A-site-ordered perovskite YCu3Mn4O12 in Im-3; r2SCAN+U; states at the Fermi level: 0.17 per eV per atom